Simulation summary

Compound  Symmetry  Method  Remark  Result
Wadsley–Roth Nb12WO33  -  DFT (r2SCAN)  -  heat of formation -2.8 eV atom⁻¹
CaSn4Te5(112) surface  #139  r2SCAN+rVV10  perhaps lowered by a distortion  surface energy per unit area 0.4 J/m2